First-principles data

With rev-vdW-DF2, we obtain for Ti(cyclo[CCHCHCHCH]) adsorbed on Si-terminated C54-TiSi2(111) a shortest bond from adsorbate Ti to surface Si of 2.55 Å, a shortest bond from adsorbate Ti to surface Ti of 2.70 Å, a shortest bond from adsorbate C to surface Si of 1.89 Å, a longest Ti-C bond length within the adsorbate of 2.38 Å and a longest C-C bond length within the adsorbate of 1.44 Å.